Calculated properties

P42/mnm MgF2(101) deposited on P42/mnm SnO2(101), coincidence cell 2 was studied in r2SCAN+rVV10, where its interfacial work of separation equals 2.50 J/m2, its minimum atom–atom distance between film and substrate equals 1.99 Å and its interface dipole Δ equals -0.976 eV.
Pna21 ZnCl2(110) on Pnma PbBr2(101) was studied in r2SCAN+rVV10, where its interfacial work of separation equals 0.348 J/m2, its minimum atom–atom distance between film and substrate equals 2.39 Å and its interface dipole Δ equals 0.820 eV.
R-3m PdCoO2(01-12) deposited on P63mc InN(11-20) was studied in r2SCAN+rVV10 (remark: this method failed a lab check: work of separation), where its interfacial work of separation equals 1.76 J/m2.
Within r2SCAN+rVV10, Pnma NiSi(011) on P42/mnm GeO2(101), fit 2 (remark: this method failed a lab check: work of separation) is found to have an interfacial work of separation of 1.96 J/m2.
Within r2SCAN+rVV10, Fm-3m LiF(100) deposited on Pnma SrSnO3(010) is found to have an interfacial work of separation of 1.22 J/m2, a minimum atom–atom distance between film and substrate of 2.00 Å and an interface dipole Δ of -0.818 eV.
Fm-3m SrF2(110) deposited on Ia-3 La2O3(110) was studied in r2SCAN+rVV10, where its interfacial work of separation equals 1.58 J/m2, its minimum atom–atom distance between film and substrate equals 2.42 Å and its interface dipole Δ equals 0.133 eV.
Within r2SCAN+rVV10, Fm-3m NaF(100) deposited on P4/mmm K2PtCl4(111), coincidence cell 2 is found to have an interfacial work of separation of 0.142 J/m2, a minimum atom–atom distance between film and substrate of 2.63 Å and an interface dipole Δ of -0.742 eV.
Within r2SCAN+rVV10, I-42d CuBSe2(101) deposited on Pmc21 AlGaN2(100) [wurtzite (11-20)] is found to have an interfacial work of separation of 1.32 J/m2, a minimum atom–atom distance between film and substrate of 1.93 Å and an interface dipole Δ of 0.515 eV.